Task: estimate the rVV10 result for W$_2$MoS$_6$ in Cm, no. 8.
Answer: calculated bandgap energy 0.91 eV

Q: What does optB86b-vdW give for a neutral Se antisite on the Te site (site 5 of 5) in a sheet of Bi$_3$Sb$_3$Se$_4$Te$_5$ (30-atom cell, from the pure elements) (remark: doubtful: it includes the strain energy of another functional's geometry)?
A: The ΔE$_f$ is -0.30 eV.

Q: What does DFT-PBEsol give for a neutral Si vacancy (site 1 of 8) in HfTi2NbSi8 in Pm (24-atom cell)?
A: The average DOS within approximately ±0.4 eV of the Fermi level is 0.280 states/eV per atom.

Task: estimate the DFT-PBEsol result for a thin (001)-oriented layer of PtAl (about 7 Å thick, with Ge for the outermost Al).
Answer: average DOS within approximately ±0.2 eV of the Fermi level 0.380 states/eV per atom

Q: What does r2SCAN+rVV10 give for TaSn$_2$S$_5$Se in Cm, no. 8?
A: The formation enthalpy is -0.75 eV/atom.

Q: What does RPBE give for NaLaO$_2$ in I4$_1$/amd, no. 141?
A: The cell volume per atom is 17.2 Å^3/atom.

Task: estimate the r2SCAN+D3(BJ) result for a sheet of MoSSe in Cm (2 layers) (remark: doubtful).
Answer: electron affinity (EA) 4.23 eV

Q: What does HSEsol give for a sheet of PbI2?
A: The E$_{vac}$ − E$_{VBM}$ is 6.91 eV.

Q: What does HSE06@PBE give for the (0 0 1) face of orthorhombic CsAgCl$_2$ (11.6 Å film)?
A: The electron affinity (EA) is 2.46 eV.

Task: estimate the r2SCAN+D3(BJ) result for Sn$_3$Se$_4$S$_2$ in P$\bar{1}$, no. 2.
Answer: lattice constant a 6.528 Å, b 6.528 Å, unit-cell edge length c 7.202 Å, ρ$_{calc}$ 5.380 g cm⁻³, mean NN distance 2.632 Å and mean interlayer distance 6.157 Å

Q: What does hybrid DFT (HSE06) give for the (11$\bar{2}$0) face of Cd$_3$SeTe$_2$ in P3m1, no. 156 (8.9 Å film)?
A: The electron affinity (EA) is 3.58 eV.

Q: What does DFT (LDA) give for an isolated sheet of Ga$_6$Te$_3$Se$_2$S?
A: The formation enthalpy is -0.41 eV/atom.

Q: What does DFT-PBE give for the (100) surface of NbSiAs in P4/nmm (10.5 Å film)?
A: The electron work function is 4.42 eV.

Task: estimate the DFT-PBEsol result for a neutral N vacancy (site 4 of 8) in ordered Ge$_{1.5}$Si$_{1.5}$N$_4$ in Pm, no. 6 (28-atom cell).
Answer: calculated widest gap in the density of states around E$_F$ 1.306 eV and calculated occupied-unoccupied gap 0.000 eV

Q: What does PBE+D3(BJ) give for NbMoSe$_4$ in Pmma, no. 51?
A: The lattice constant a is 12.51 Å, the b is 3.348 Å, the unit-cell edge length c is 5.810 Å, the ρ$_{calc}$ is 6.892 g cm⁻³, the mean NN distance is 2.548 Å and the mean interlayer distance is 6.253 Å.

Task: estimate the DFT (r2SCAN) result for a neutral Na vacancy (site 4 of 4) in Na4Mg4Sb3P in Cm (48-atom cell).
Answer: mean outward displacement of first-shell atoms from the defect site -0.058 Å and maximum host-atom displacement Δr$_{max}$ 0.287 Å

Q: What does DFT-PBEsol give for SrZn2N2 in P2/m?
A: The minimum atomic pair distance r$_{min}$ is 1.894 Å.

Task: estimate the DFT-PBEsol result for a neutral Si antisite on the Ni site in CoNiSi$_4$ in R$\bar{3}$m, no. 166 (24-atom cell, from the pure elements).
Answer: ΔE$_f$ 3.13 eV

Task: estimate the Stillinger-Weber (force field) result for the (010) surface of CdZnSe2 in Pmc21 (21.6 Å film).
Answer: surface energy 0.72 J/m²

As measured, undoped MgCl2 (R-3m) has a band gap of 9.2 eV.
Q: What does HSE06@PBE give for S substituting for Cl in β-MgCl2 in P-3m1 (under +1% of biaxial strain in the (0001) plane, 1 in 36)?
A: The calculated widest gap in the density of states around E$_F$ is 3.817 eV, the calculated occupied-unoccupied gap is 2.072 eV, the M$_{tot}$ per cell is 1 μB and the largest local spin magnetic moment μ$_{spin}$ is 0.417 μB.

Task: estimate the rSCAN result for IrPtCu$_2$Al$_8$ in P422, no. 89 (remark: doubtful: it includes the strain energy of another functional's geometry).
Answer: formation enthalpy -0.47 eV/atom

Task: estimate the DFT-PBEsol result for substitutional Ni on the Pt site (site 1 of 3) in tetragonal Pt$_3$Al in P4/mbm, no. 127 (1 in 24).
Answer: lattice constant a 5.416 Å, unit-cell edge length c 7.858 Å, average nearest-neighbor distance at the 12-coordinate dopant site 2.674 Å and change in average atomic volume -0.969 %

Q: What does SevenNet-0 (machine-learned potential) give for RhCo in C2/m, no. 12 (remark: without LO-TO splitting)?
A: The highest phonon wavenumber at q = 0 (without LO–TO splitting) is 265 cm-1.

Task: estimate the DFT-PBE result for the (11$\bar{2}$0) face of TiNbCN in R3m, no. 160 (7.7 Å film).
Answer: surface energy 2.85 J/m²

Task: estimate the DFT (LDA) result for Se$_2$S$_7$ in P1, no. 1 (remark: doubtful: it includes the strain energy of another functional's geometry).
Answer: formation enthalpy -0.05 eV/atom

Task: estimate the DFT-PBEsol result for CoAgCu$_2$ in P3m1, no. 156.
Answer: cell volume per atom 12.6 Å^3/atom

Task: estimate the rev-vdW-DF2 result for ordered Sn$_{0.5}$Ge$_{0.5}$Te$_{0.25}$Se$_{0.75}$ in Pm, no. 6.
Answer: formation enthalpy -0.31 eV/atom

Task: estimate the r2SCAN+D3(BJ) result for HfSSe in P21/m.
Answer: directionally averaged hole effective mass (harmonic mean) 0.316 mₑ

Task: estimate the DFT-PBE result for substitutional Si on the B site in a sheet of BP (1 in 16).
Answer: electron affinity (EA) 4.66 eV

When CuGaSe2 (I-42d) is measured, the formation enthalpy is -316.6 kJ/mol, or -0.8203 eV/atom.
Q: What does DFT-PBE give for chalcopyrite CuGaSe2 in I-42d?
A: The formation enthalpy is -0.48 eV/atom.

Q: What does PET-MAD-S 1.6 (machine-learned potential) give for PdAuSn$_8$ in C222, no. 21?
A: The formation enthalpy is -0.06 eV/atom.

Experiment gives As (R-3m) a work function of 3.75 eV (flagged relatively uncertain, photoemission).
Q: What does PBEsol+D3(BJ) give for an isolated sheet of As in Cmce, no. 64 (2 layers)?
A: The electron work function is 4.18 eV.